{"formula": "gaseous Y(thd)3(bipy)", "case": "from the crystal with space group P-1, 2 formula units per primitive cell, hypothetical packing copied from the Dy analogue", "xc": "r2SCAN on an unrelaxed geometry taken from a crystal", "energy of the S = 1 state relative to the S = 0 state [kJ/mol]": 276}